Calculations on YbFeTeO6 (P-31c) with r2SCAN+U yield a μ_Yb of -0.91 Bohr magnetons, a μ_Fe of 4.01 Bohr magnetons and a μ_O of 0.09 Bohr magnetons. With r²SCAN, we obtain for Ni3InSn5 (P6/mmm) an unscreened free-carrier plasma energy ħω_p of 5.44 eV, a minimum Drude plasma frequency over polarization directions of 4.95 eV, a lowest plasmon frequency of 14.12 eV, a LSPR quality factor −ε′/ε″ (λ = 633 nm) of 0.74, a total solar absorptance of an opaque surface of 29 % and a T_lum (film thickness 10 nm) of 21 %.